DFT results

Within rVV10, Hf4ZnGaC2 [P-6m2] is found to have a mean density of states in a window of roughly ±0.2 eV centred on EF of 0.506 states/eV per atom. Within r²SCAN+rVV10, Ti3MoGe2 [P4/mmm, #123] is found to have a mean density of states in a window of roughly ±0.2 eV centred on EF of 0.624 states/eV per atom. Cu3Au-type PdCu3 was studied in LDA, where its mean density of states in a window of roughly ±0.2 eV centred on EF equals 0.374 states/eV per atom and its avg. Fermi velocity vF equals 7.023 10⁵ m/s. Al4La [I4/mmm] (on the lattice of Mg4La) was studied in LDA, where its mean density of states in a window of roughly ±0.2 eV centred on EF equals 0.639 states/eV per atom. Within r2SCAN, TaSi3C4 [R3m, #160] is found to have a mean density of states in a window of roughly ±0.2 eV centred on EF of 0.308 states/eV per atom. Within WC, Nb2Pt [P4/nmm, #129] is found to have a mean density of states in a window of roughly ±0.2 eV centred on EF of 0.807 states/eV per atom. TiAl4 [R-3m, #166] was studied in PBEsol, where its mean density of states in a window of roughly ±0.2 eV centred on EF equals 0.565 states/eV per atom, its ħω_p (directional average) equals 5.878 eV, its basal-plane Drude plasma energy ħω_p equals 6.812 eV, its Drude plasma frequency for light polarized along c equals 3.296 eV, its directionally averaged resistivity–mean free path product equals 10.09 10⁻¹⁶ Ω m² and its (ρλ)_ab equals 7.839 10⁻¹⁶ Ω m². Within r2SCAN, TiNbMn4 [F-43m, #216] (remark: doubtful) is found to have a mean density of states in a window of roughly ±0.2 eV centred on EF of 0.521 states/eV per atom, a spin polarisation of the electronic states near the Fermi level of 45.21 % and a largest local magnetic moment (spin contribution) of 1.949 Bohr magnetons. ZrSn2Se4Te2 [P3m1, #156] (-0.75% biaxial strain in the (0001) plane) was studied in LDA, where its mean density of states in a window of roughly ±0.2 eV centred on EF equals 0.203 states/eV per atom, its strain energy equals 1.006 meV atom⁻¹ and its mean in-plane stress σ∥ (positive = tensile) equals -0.832 GPa. AuIn2 [C2/c, #15] was studied in OFR2, where its mean density of states in a window of roughly ±0.2 eV centred on EF equals 0.365 states/eV per atom. Within r²SCAN-L, Hf4SbC2As [P-6m2] is found to have a mean density of states in a window of roughly ±0.2 eV centred on EF of 0.511 states/eV per atom. Zr2Co2FeNi [C2/m, #12] was studied in PBEsol, where its mean density of states in a window of roughly ±0.2 eV centred on EF equals 0.895 states/eV per atom, its spin polarisation of the electronic states near the Fermi level equals -19.18 %, its G_VRH equals 86.88 GPa, its Hill-averaged Young's modulus equals 225.5 GPa, its largest local magnetic moment (spin contribution) equals 1.655 Bohr magnetons and its Poisson's ratio νH in the Hill approximation equals 0.298. Within r2SCAN, Ta4NiCo [I422, #97] (+1.5% uniaxial strain along [001], other dimensions held) is found to have a mean density of states in a window of roughly ±0.2 eV centred on EF of 0.904 states/eV per atom. ZrZn5Ga [P4/mmm, #123] was studied in r²SCAN+SOC, where its mean density of states in a window of roughly ±0.2 eV centred on EF equals 0.506 states/eV per atom. Within r²SCAN+SOC, TiIrAg2 [P4/mmm] is found to have a mean density of states in a window of roughly ±0.2 eV centred on EF of 0.669 states/eV per atom, a largest local magnetic moment (spin contribution) of 0.644 Bohr magnetons and a maximum absolute site-resolved orbital moment m_orb of 0.041 Bohr magnetons. CsNaIn2Si2 [P4mm, #99] was studied in HSEsol, where its mean density of states in a window of roughly ±0.2 eV centred on EF equals 0.121 states/eV per atom.